Within ωB97X-D3(BJ), gaseous SnCl2I2 is found to have a μ of 1.55 D.
gaseous triplet NiH(CH3O)Cl2 was studied in ωB97X-D3(BJ) (remark: a species has a lower, rearranged form; a species is a high-lying triplet, not what would really form), where its μ equals 3.45 D.
gaseous IrH(SiH3)(hfac)(CO)2 (hfac: hexafluoroacetylacetonate) was studied in ωB97X-D3(BJ), where its μ equals 1.55 D.
gaseous Ni(C2H5)Cl2I was studied in ωB97X-D3(BJ) (remark: spin-contaminated; a ground state's spin is unsure; a species has a lower, rearranged form), where its μ equals 3.12 D.
gaseous Nb(SiH3)2Cp(CO)3 was studied in ωB97X-D3(BJ), where its μ equals 4.84 D.
gaseous BClI2 was studied in ωB97X-D3(BJ), where its μ equals 0.09 D.
gaseous Ba(thd)2(thf)4 (from the crystal with space group C2/c, 2 formula units per primitive cell) was studied in rev-vdW-DF2, where its μ equals 0.38 D and its average Ba–O bond length equals 2.764 Å.
Within ωB97M-V without VV10//ωB97X-D3(BJ), gaseous P(NEt2)2(OH) (name: bis(diethylamino)(hydroxy)phosphine) is found to have a dipole moment μ of 0.79 D.
gaseous B(NH2)3 was studied in ωB97X-D3(BJ), where its μ equals 0.03 D.
gaseous Sn(OH)Cl was studied in ωB97X-D3(BJ), where its μ equals 1.85 D.
Within ωB97X-D3(BJ), gaseous NiCl(NO) (remark: spin-contaminated) is found to have a μ of 3.34 D.
gaseous SiHI2OCH2CH3 was studied in ωB97X-D3(BJ), where its μ equals 1.58 D.
Within ωB97M-V without VV10//ωB97X-D3(BJ), gaseous ScCl2(NHtBu) (name: (tert-butylamido)dichloroscandium) is found to have a dipole moment μ of 3.50 D.
Within ωB97X-D3(BJ), gaseous Hf(CH3NCH2)(N(CH3)2)2Cp is found to have a μ of 0.84 D.
gaseous RhH(acac)(PH2)(CO) (acac: acetylacetonate) was studied in ωB97X-D3(BJ), where its μ equals 2.45 D.
gaseous Mg2(hmds)2(C4H9)2 (C4H9 has SMILES [CH2-]CCC) (from the crystal with space group C2/c, 2 formula units per primitive cell) was studied in rev-vdW-DF2, where its μ equals 0.42 D, its average Mg–C bond length equals 2.128 Å, its average Mg–N bond length equals 2.122 Å and its mean bridged Mg-Mg distance equals 2.922 Å.